DFT results

Q: What does transition-state theory on r2SCAN+rVV10 (no better than guessing on published processes) give for the initial uptake of (1-ethyl-1,4-cyclohexadiene)(ethylbenzene)ruthenium with no inhibitor on bare (0001)-oriented Ru relative to (0001)-oriented β-Si3N4 with surface group densities of 6.0 nm⁻² for OH and 6.0 nm⁻² for NH (precursor at 10 Pa) (remark: this method missed its lab check on sticking probabilities; first steps on ideal surfaces, not a film's selectivity; the limits are for a further step that takes 1 s or no time; the slab has a lower form; this approach missed its lab check on selectivity; uptake on Ru(0001) may be too high; uptake on hydroxylated Si3N4 may be too low)?
A: The lower limit of log10 of the uptake rate on Ru(0001) over that on hydroxylated Si3N4 (150 °C) is 9.2, the lower limit of log10 of the uptake rate on Ru(0001) over that on hydroxylated Si3N4 (250 °C) is 8.6, the lower limit of log10 of the uptake rate on Ru(0001) over that on hydroxylated Si3N4 (350 °C) is 8.2, the upper limit of log10 of the uptake rate on Ru(0001) over that on hydroxylated Si3N4 (150 °C) is 17.0, the upper limit of log10 of the uptake rate on Ru(0001) over that on hydroxylated Si3N4 (250 °C) is 17.6 and the upper limit of log10 of the uptake rate on Ru(0001) over that on hydroxylated Si3N4 (350 °C) is 18.0.